orthorhombic Co2RhNi3Sc6 in Immm, orthorhombic by r2SCAN -> density of states within about 0.4 eV of the Fermi level 0.633 states/eV per atom
orthorhombic MgCd2Se2Te in Imm2, orthorhombic, in the MgZn2Se2Te lattice by r2SCAN -> mean distance to the nearest neighbour 2.501 Å, mean distance from the Cd site to its 4 nearest neighbours 2.580 Å
tetragonal KLi2SbS4 in I-42m, tetragonal by r2SCAN (remark: without LO-TO splitting) -> highest zone-center phonon frequency 383 cm-1
cubic ScHfRuCu in F-43m, cubic by SOGGA -> formation energy -0.4 eV/atom
tetragonal ordered Cs0.5K1.5Se in P-4m2, tetragonal by PET-MAD-S 1.6 (machine-learned potential) -> lowest optical phonon at the zone centre (negative if imaginary) 51.81 cm⁻¹, mean lattice thermal conductivity at 300 K 0.881 W/(m K), lattice thermal conductivity across the c axis at 300 K 0.969 W/(m K), lattice thermal conductivity along the c axis at 300 K 0.704 W/(m K), mean lattice thermal conductivity at 300 K with a single isotope of each element 0.883 W/(m K)
tetragonal AlB4P4Sb in I-4, tetragonal by DD-r²SCANH -> computed band gap 1.7 eV
tetragonal ordered Mg0.5Hg0.5Te in I-42d, tetragonal by r2SCAN -> formation energy -0.6 eV/atom
tetragonal Ba3GaO5 in I4/mcm, tetragonal by r2SCAN -> formation energy -2.5 eV/atom